Calculated properties

Within r2SCAN, tetragonal Sr2MgIn7 in P-4m2, #115 is found to have a CIE L* of 82, a CIELAB red-green coordinate a* of 3, a yellowness (b*) of -3 and a CIELAB chroma of 4.
tetragonal SrLaMg2Ru in P4/mmm, #123 was studied in r2SCAN, where its CIE L* equals 70, its CIELAB red-green coordinate a* equals -1, its yellowness (b*) equals -2 and its CIELAB chroma equals 3.
monoclinic HfTi5N5 in C2/m, #12 was studied in r2SCAN, where its CIE L* equals 84, its CIELAB red-green coordinate a* equals 0.00, its yellowness (b*) equals 6 and its CIELAB chroma equals 6.
Within r2SCAN, rhombohedral Mg3Pd2In2 in R-3m, #166 is found to have a CIE L* of 82, a CIELAB red-green coordinate a* of -2, a yellowness (b*) of 1 and a CIELAB chroma of 2.
Within r2SCAN, tetragonal MoPd4Pt4 in I4/mmm, #139 is found to have a CIE L* of 89, a CIELAB red-green coordinate a* of 0.00, a yellowness (b*) of 2 and a CIELAB chroma of 2.
rhombohedral BaPtCuZn in R3m, #160 was studied in r2SCAN, where its CIE L* equals 76, its CIELAB red-green coordinate a* equals 3, its yellowness (b*) equals 0.00 and its CIELAB chroma equals 3.
tetragonal Ba2AuGa4Al3 in P-4m2, #115 was studied in r2SCAN, where its CIE L* equals 81, its CIELAB red-green coordinate a* equals -2, its yellowness (b*) equals 1 and its CIELAB chroma equals 2.
Within r2SCAN, tetragonal SrYZn2 in P4/mmm, #123 is found to have a CIE L* of 78, a CIELAB red-green coordinate a* of -1, a yellowness (b*) of 0.00 and a CIELAB chroma of 1.
Within r2SCAN, tetragonal WIr3Ga2 in P4/mmm, #123 is found to have a CIE L* of 80, a CIELAB red-green coordinate a* of 3, a yellowness (b*) of 7 and a CIELAB chroma of 7.
orthorhombic TiNb3Mo4 in Pmmm, #47 was studied in r2SCAN, where its CIE L* equals 79, its CIELAB red-green coordinate a* equals 2, its yellowness (b*) equals 0.00 and its CIELAB chroma equals 2.
Within r2SCAN, tetragonal Mo2Ni in I4/mmm, #139 is found to have a CIE L* of 83, a CIELAB red-green coordinate a* of 1, a yellowness (b*) of 1 and a CIELAB chroma of 2.
Sr6Rh2Au in P-31m was studied in r2SCAN, where its CIE L* equals 76, its CIELAB red-green coordinate a* equals 1, its yellowness (b*) equals 4 and its CIELAB chroma equals 4.
Within r2SCAN, Mn2WSi in P4/mmm is found to have a CIE L* of 82, a CIELAB red-green coordinate a* of -1, a yellowness (b*) of -1 and a CIELAB chroma of 2.
Within r2SCAN, monoclinic VP2 in C2/m, #12 is found to have a CIE L* of 74, a CIELAB red-green coordinate a* of 0.00, a yellowness (b*) of -1 and a CIELAB chroma of 1.
tetragonal Fe6RhIr in P4/mmm, #123 was studied in r2SCAN, where its CIE L* equals 81, its CIELAB red-green coordinate a* equals 0.00, its yellowness (b*) equals 8 and its CIELAB chroma equals 8.
Within r2SCAN+rVV10, Ba2PdCuBi2 in P-6m2 is found to have a CIE L* of 71, a CIELAB red-green coordinate a* of -9, a yellowness (b*) of 12 and a CIELAB chroma of 15.
tetragonal Ta5CrFe4 in P4/mmm, #123 was studied in r2SCAN, where its CIE L* equals 80, its CIELAB red-green coordinate a* equals 0.00, its yellowness (b*) equals 0.00 and its CIELAB chroma equals 0.00.
rhombohedral Sc2AuAl3 in R-3m, #166 was studied in r2SCAN, where its CIE L* equals 78, its CIELAB red-green coordinate a* equals 1, its yellowness (b*) equals 8 and its CIELAB chroma equals 9.
Within r2SCAN, tetragonal ScCrRu4Ga2 in P4/mmm, #123 is found to have a CIE L* of 80, a CIELAB red-green coordinate a* of 0.00, a yellowness (b*) of -2 and a CIELAB chroma of 2.
tetragonal Ni6AlSi in P4/mmm, #123 was studied in r2SCAN, where its CIE L* equals 83, its CIELAB red-green coordinate a* equals 0.00, its yellowness (b*) equals 5 and its CIELAB chroma equals 5.
trigonal Sc3PdZn2 in P-3m1, #164 was studied in r2SCAN, where its CIE L* equals 71, its CIELAB red-green coordinate a* equals 3, its yellowness (b*) equals 7 and its CIELAB chroma equals 8.
orthorhombic ordered Hf0.5Zr0.5Au3 in Pmm2, #25 was studied in r2SCAN, where its CIE L* equals 76, its CIELAB red-green coordinate a* equals -1, its yellowness (b*) equals 6 and its CIELAB chroma equals 6.
Within r2SCAN, hexagonal SmCuAl in P-62m, #189 is found to have a CIE L* of 79, a CIELAB red-green coordinate a* of -1, a yellowness (b*) of 2 and a CIELAB chroma of 2.
tetragonal NbW8 in I4/mmm, #139 was studied in r2SCAN, where its CIE L* equals 79, its CIELAB red-green coordinate a* equals 1, its yellowness (b*) equals 4 and its CIELAB chroma equals 4.
Within r2SCAN, tetragonal Ca2AgZn4Ge3 in P-4m2, #115 is found to have a CIE L* of 75, a CIELAB red-green coordinate a* of -1, a yellowness (b*) of -4 and a CIELAB chroma of 5.
Within r2SCAN, Pd3Au8 in C2/m is found to have a CIE L* of 80, a CIELAB red-green coordinate a* of 2, a yellowness (b*) of 4 and a CIELAB chroma of 5.
orthorhombic LaMgCu in Pmma, #51 was studied in r2SCAN, where its CIE L* equals 83, its CIELAB red-green coordinate a* equals 0.00, its yellowness (b*) equals 7 and its CIELAB chroma equals 7.
tetragonal BaPt2Si4 in I4/mmm, #139 was studied in r2SCAN, where its CIE L* equals 81, its CIELAB red-green coordinate a* equals -1, its yellowness (b*) equals 10 and its CIELAB chroma equals 10.
Within r2SCAN, tetragonal Ca2Ni4SbAs3 in P-4m2, #115 is found to have a CIE L* of 70, a CIELAB red-green coordinate a* of 7, a yellowness (b*) of 11 and a CIELAB chroma of 13.
Within r2SCAN, orthorhombic Mg5Pt6Cu in Immm, #71 is found to have a CIE L* of 82, a CIELAB red-green coordinate a* of 1, a yellowness (b*) of 4 and a CIELAB chroma of 4.
Within r2SCAN, monoclinic Ba3Pd2Ge4 in C2/m, #12 is found to have a CIE L* of 71, a CIELAB red-green coordinate a* of 1, a yellowness (b*) of 4 and a CIELAB chroma of 5.
trigonal LaMgPd2Ga2 in P-3m1, #164 was studied in r2SCAN, where its CIE L* equals 80, its CIELAB red-green coordinate a* equals 2, its yellowness (b*) equals 11 and its CIELAB chroma equals 11.